Computed values

Within r2SCAN, the (110) face of Hf-Nb-Ga compound Hf2NbGa [P4/mmm] (9.7 Å slab) is found to have a surface energy γ of 1.93 J/m².

the Ru-Pt compound Ru4Pt3 [I4/mmm] was studied in PET-MAD-S 1.6 (machine-learned potential), where its lowest ω_opt(Γ) (< 0 if imaginary) equals 58.88 cm^-1.